First-principles data

rev-vdW-DF2 run on SiHI2 on Co/Si-terminated CoSi(100) (remark: this method missed its lab check) finished: energy of formation from HI(g), SiH4(g) and H2(g) = -3.84 eV